Computed values

SrSiTeO6 [P312] by r²SCAN -> strongest Raman line 745 cm-1, strongest Raman line percent of area 65, strongest Raman line efficiency 290 ×10⁻⁹ per cm per sr, total Raman efficiency 450 ×10⁻⁹ per cm per sr, mean electronic permittivity 3.14
CaMo2O4 [Fd-3m], 600 K by r2SCAN+U -> lattice thermal conductivity 6.3 W/(m K), isotopically pure lattice thermal conductivity 6.4 W/(m K), lattice thermal conductivity in 100 nm grains 4.7 W/(m K), lattice thermal diffusivity 2.2 mm²/s, isochoric heat capacity 2.84 MJ/(m³ K), heat capacity weighted anharmonic linewidth percent of frequency 1.9
BiCu6O8 [Fm-3m] by r²SCAN -> highest mode slope 6.5 cm-1/GPa, highest mode Gruneisen parameter 1.72, least Gruneisen parameter of modes from 50 cm-1 -1.0, bulk modulus 139 GPa
MoCl3 [P-31c] by r2SCAN+U+rVV10 and HSE06 -> electronic permittivity 3.75, ionic permittivity 1.11, refractive index 1.94, birefringence 0.244, reflectance below the gap 0.102, electronic polarisability 11.1 Å³ per formula unit
RuOF3 [P212121] by r²SCAN -> net moment 0.00 μB per atom
Ba3Mn2RuO9 [R3m] by r2SCAN+U -> nearest neighbours (Mn–O) 1.89 Å, nearest neighbours (Ru–O) 1.99 Å, nearest neighbours (Ba–O) 2.86 Å
Sr2CaWO6 [P21/c], n-type carriers by r2SCAN+SOC -> Seebeck coefficient at 600 K (doping 1e+18 per cm³) -704 μV/K, Seebeck coefficient at 600 K (doping 1e+19 per cm³) -507 μV/K, Seebeck coefficient at 600 K (doping 1e+20 per cm³) -315 μV/K, Seebeck coefficient at 600 K (doping 1e+21 per cm³) -149 μV/K
RbSb2 [C2/m], 600 K by r2SCAN+rVV10 -> median speed (heat carriers along the worst direction) 0.87 km/s, median lifetime (heat carriers along the worst direction) 3.8 ps
WMo3Se8 [P-6m2] by r2SCAN+rVV10 and r2SCAN -> electron Frohlich coupling 0.024, electron polaron binding 0.85 meV, electron polaron mass 0.61 m_e, mean longitudinal polar phonon 36 meV
AuIn5S8 [F-43m] by HSE06+SOC -> undoped Seebeck coefficient (600 K) -345 μV/K, undoped Seebeck coefficient (900 K) -227 μV/K
Zn2Si2As3P [C2], 300 K by r²SCAN -> lattice thermal conductivity within one 100 nm grain (a) 6.0 W/(m K), lattice thermal conductivity within one 100 nm grain (b) 6.9 W/(m K), lattice thermal conductivity within one 100 nm grain (c) 6.7 W/(m K)
Ni2NbBO6 [Pnma] by r2SCAN+U -> energy of formation -2.25 eV per atom